Calculated properties

- titanium silicocarbide MAX phase: r2SCAN meta-GGA thermal pressure coefficient along the a axis at 300 K 3.9 MPa/K, b-axis thermal pressure coefficient at 300 K 3.9 MPa/K, thermal pressure slope ∂P_th/∂T along c at 300 K 4.2 MPa/K
- CrMnZnS4 [No. 74], absolute temperature 300 K: r2SCAN meta-GGA phonon frequency below which 50% of the heat is carried 52 cm-1, phonon frequency below which 90% of the heat is carried 137 cm-1
- Ru2SrO6 [No. 193], absolute temperature 600 K: r2SCAN meta-GGA cubic anharmonic force as a percentage of the harmonic force at classical thermal displacements 23, four-phonon percentage of the total scattering rate of heat-carrying phonons 10, off-diagonal contribution to lattice thermal conductivity in percent 10
- SnGeTe2 [Pm], electrons: r2SCAN with spin–orbit coupling (remark: The undoped crystal's own electrons and holes change the coefficient by 10 μV/K or more up to 10¹⁸ per cm³ at 300 K, up to 10¹⁹ at 600 K and up to 10²⁰ at 900 K, and the second set's often at heavier doping and lower temperature too. Those values, of which some even have their sign reversed, hang on the gap, and on giving electrons and holes the same relaxation time. r2SCAN usually makes a gap too narrow. HSE06 gives these bands a gap of 0.16 eV) thermopower at 900 K for a doping level of 1e+19 cm⁻³ -47 uV/K, thermopower at 900 K for a doping level of 1e+20 cm⁻³ -238 uV/K, thermopower at 900 K for a doping level of 1e+21 cm⁻³ -151 uV/K